Calculated properties

formula, symmetry, method, mean electron effective mass [m_e]
cubic K2NbO6Sb, #225, PBEsol, 0.35